Simulation summary

reaction Ru(PhEt)(chd)* → Ru(cyclo[C(CHCH3)CHCHCHCHCH])(chd)* + H* on Ru(0001) precovered with 10.1 H per nm², 1.59 nm² cell, PhEt: ethylbenzene, chd: 1,3-cyclohexadiene
functional: harmonic transition-state theory on optB88-vdW//rev-vdW-DF2
remark: the same calculation in rev-vdW-DF2 missed its lab check on clean surfaces' barriers; the search may have missed a lower arrangement of the layer; any barrier to entering the layer is left out; may be too fast, as any rise to the separated fragments isn't counted
log10 of the reactive uptake coefficient at 300 °C, excluding site blocking by the layer: 0.0

reaction RhCp(CO)2* → Rh(cyclo[CCHCHCHCH])(CO)2* + H* on Rh(111) precovered with 1.3 (Cp) per nm², lateral cell area: 1.57 nm²
functional: harmonic transition-state theory on rev-vdW-DF2
remark: this method missed its lab check on clean surfaces' barriers; the barrier may be too high, as the path starts above the reactants' lowest state; may be too fast, as any rise to the separated fragments isn't counted
log10 of the reactive uptake coefficient at 300 °C, excluding site blocking by the layer: 0.0

the reaction NH3* → NH2* + H* on Ir(111) precovered with 3.1 acac per nm², 1.61 nm² cell, acac: acetylacetonate
functional: harmonic transition-state theory on rev-vdW-DF2
remark: this method missed its lab check on clean surfaces' barriers; the layer has a lower arrangement that the search missed; the layer rearranges into a lower form than its reference; the search may have missed a lower arrangement of the layer
log10 of the reactive uptake coefficient at 300 °C, excluding site blocking by the layer: -6.0

HCOOH* → HCO* + OH* on Mo(110) precovered with 10.7 O atoms/nm², lateral cell area: 1.12 nm²
functional: harmonic transition-state theory on optB88-vdW//rev-vdW-DF2
remark: the same calculation in rev-vdW-DF2 missed its lab check on clean surfaces' barriers; the layer has a lower arrangement that the search missed; the barrier may be far too high, as the path may not begin at the reactant's lowest pose; counts from the reactant's rearranged layer; the top may be too high, as its layer is in a higher form than the reactant's; any barrier to entering the layer is left out
log10 of the reactive uptake coefficient at 300 °C, excluding site blocking by the layer: -2.3

the reaction Si2H6* → SiH3SiH2* + H* on Si-terminated tetragonal MoSi2(112) precovered with 12.1 O per nm², 1.24 nm² cell
functional: harmonic transition-state theory on r2SCAN+rVV10//rev-vdW-DF2
remark: the same calculation in rev-vdW-DF2 missed its lab check on clean surfaces' barriers; the layer has a lower arrangement that the search missed; the surface itself rearranges; may include a further rebuilding of the surface
log10 of the reactive uptake coefficient at 300 °C, excluding site blocking by the layer: -7.6

Al–I bond-breaking step Al[MeC(NMe)2]I2* → Al[MeC(NMe)2]I* + I* on CoAl(110) (mixed Al/Co termination), Me-amd: N,N'-dimethylacetamidinate
functional: harmonic transition-state theory on optB88-vdW//rev-vdW-DF2
remark: the same calculation in rev-vdW-DF2 missed its lab check on barriers
log10 of the reaction probability per incident gas molecule at 300 °C: 0.0

*Al(C2H5)3 decomposition to *Al(C2H5)2 + *C2H5 over the Al-terminated (001) facet of θ-phase CuAl2 with acetylacetonate (acac) preadsorbed at 1.1 nm⁻², 1.83 nm² cell, acac: acetylacetonate
functional: harmonic transition-state theory on optB88-vdW//rev-vdW-DF2
remark: the same calculation in rev-vdW-DF2 missed its lab check on clean surfaces' barriers; may be too fast, as any rise to the separated fragments isn't counted
log10 of the reactive uptake coefficient at 300 °C, excluding site blocking by the layer: 0.0